Calculated properties

Q: What does DFT (r2SCAN) give for Hg₂SSe in P4̄m2?
A: The E − E(I4̄2d) is 3.07 meV/atom.